Calculated properties

yttrium orthoaluminate, slab cut parallel to the (010) plane, thickness t ≈ 11 Å (ordered-cell indices), Se substitution at the outermost O sites
functional: optB86b-vdW
VBM depth below vacuum: 5.45 eV

Cs2TlSb(100) (space group Imm2), film thickness 9.2 Å
functional: HSE06
VBM depth below vacuum: 2.08 eV

YFeF6 (space group C2/m), freestanding sheet, 1 ML
functional: r²SCAN+rVV10
VBM depth below vacuum: 8.76 eV

CsAcS2(11-20) (space group R3m), film thickness 4.4 Å
functional: HSE06
VBM depth below vacuum: 5.02 eV